Simulation summary

Within DFT (PBEsol), an orthorhombic ordered In₀.₅Al₀.₅P(100) slab in Pmn2₁, #31 (t_film = 8.0 Å) is found to have a conduction band minimum below the vacuum level of 3.83 eV.
A neutral vacant Ti site in rutile (TiO₂) (supercell of 48 atoms) was studied in r2SCAN meta-GGA, where its total spin moment per cell equals 2 μB and its maximum local spin moment equals 1.030 μB.
Within r2SCAN meta-GGA, the neutral C interstitial in orthorhombic Sr₂CrO₄Cl in Pbcm, #57 (supercell of 32 atoms) is found to have a total spin moment per cell of 6 μB.
Within r²SCAN+D3(BJ), tetragonal Ge₂CO₂ in I4̄m2, #119 (ε_biaxial = -0.5%, strain plane (001) in the ordered-cell basis) is found to have a computed largest gap near E_F of 1.905 eV and a computed energy separation between the highest filled and lowest empty states of 1.905 eV.